According to r2SCAN+rVV10, La2RhAs2 (P63/mmc) has an E_f of -1.45 eV per atom.
According to DFT (r2SCAN), AsRh6Sb3Sr (P-6m2) has an imaginary part of the interband dielectric function at 0.5 eV of 31, an imaginary part of the interband dielectric function at 0.75 eV of 32, an imaginary part of the interband dielectric function at 1 eV of 22, an imaginary part of the interband dielectric function at 1.25 eV of 22, an imaginary part of the interband dielectric function at 1.5 eV of 22 and an imaginary part of the interband dielectric function at 2 eV of 22.
According to r2SCAN shifted to the HSE06 gap, CrO8Pa2Tl (Cmmm) has a n∞ of 2.16, an ε_inf of 4.65, a n(589 nm) of 2.22, a Δn (long-wavelength limit) of 0.170, a birefringence (λ = 589 nm) of 0.193 and an Abbe number of 24.
At the DFT (r2SCAN) level, BaSr4 (C2/m) shows a mass density of 2.78 g cm⁻³.